Task: estimate the transition-state theory on HSE06-D3(BJ)//r2SCAN+rVV10 result for the reaction O-H* + HfCl4 → O-HfCl3* + HCl at a full inhibitor layer of methanethiol (bound by MeSH + OH* → CH3S* + H2O; 3.3 per nm²), less one molecule per cell, on a-HfO2 slab with 6.7 surface OH per nm² (1.19 nm² slab cell, gas phase at 10 Pa) (remark: not checked against measurements; from a constrained structure, not a true saddle; one patch of a glass that a learned potential made; with estimated vibrations).
Answer: log k (base 10, k in s⁻¹) for the surface reaction from the adsorbed state at 250 °C 2.5 and log10 of the reactive uptake coefficient at 250 °C 0.0

Q: What does transition-state theory on optB88-vdW//r2SCAN+rVV10 give for the reaction AlH3(NMe3) → AlH3* + NMe3* (AlH3(NMe3) = trihydrido(trimethylamine)aluminium) at a full inhibitor layer of butanethiol (bound by BuSH → C4H9S* + ½ H2; 5.6 per nm²) on pristine TiN(100) (1.78 nm² slab cell, gas phase at 10 Pa) (remark: not checked against measurements; from a constrained structure, not a true saddle; the inhibitors move aside, over an unknown barrier; the reference layer relaxed to a lower form; with estimated vibrations)?
A: The log k (base 10, k in s⁻¹) for the surface reaction from the adsorbed state at 250 °C is -33.3.